First-principles data

We ran PBEsol on Sn5Ge3 [P-43m, No. 215] and found that its shear modulus (Hill average) is 27.31 GPa, its Young's modulus (Hill average) is 69.10 GPa, its elastic constant C11 is 75.18 GPa, its elastic constant C12 is 35.91 GPa, its elastic constant C44 is 34.07 GPa and its Poisson's ratio (Hill average) is 0.265.